DFT results

Task: estimate the r²SCAN result for the BaCuPS$_4$ (100) surface (I$\bar{4}$, tetragonal) (13.5 Å thick).
Answer: surface energy σ 0.1 J m⁻²

Q: What does PET-OMat-S (machine-learned potential) give for the (100) surface of epsilon1-Cu3Ge (Pmmn) (10.4 Å film)?
A: The surface energy σ is 1.0 J m⁻².